formula & symmetry & case & theory & DOS within ~0.4 eV of E_F [states/eV per atom] \\
\hline
1T-NbSe2 & - & substitutional yttrium on the niobium site (YNb), 1 out of 9 & optB88-vdW & 0.556 \\
GaLa2Si3 & Fmmm & - & SG4 & 0.582 \\
Ni3Mg & P-4m2 & - & DFT-r2SCAN & 1.085 \\
Ir2Ca3Si4 & C2/m & neutral iridium-on-silicon antisite defect (IrSi) (next to 3 Ir), supercell size: 27 atoms & DFT-PBEsol & 0.473 \\
ScTiIrNi & F-43m & Pt substituting for Ni, 1 in 8 & DFT-HSE06 & 0.572 \\
PdSe & R3m & neutral selenium monovacancy (VSe), supercell size: 30 atoms & DFT-PBEsol & 0.481 \\
PtNb & P4/mmm & neutral oxygen interstitial (O_i), supercell size: 32 atoms & DFT-HSE06 & 0.456 \\
CV2 & P-3m1 & substitutional fluorine on the carbon site (F_C), 1 out of 9 & r2SCAN+SOC & 0.617 \\